{"compound": "Sc3RuSi3", "space_group": "#62", "method": "DFT (r2SCAN)", "lightness in the CIE L*a*b* color space": 74, "a* value": 2, "b* (CIELAB color)": 3, "chroma (C*ab)": 4}
{"compound": "YPdZn4", "space_group": "#216", "method": "DFT (r2SCAN)", "lightness in the CIE L*a*b* color space": 86, "a* value": -7, "b* (CIELAB color)": 18, "chroma (C*ab)": 20}